Ca2Po5Te in P4/mmm; r²SCAN; atomic volume: 36.2 A^3/atom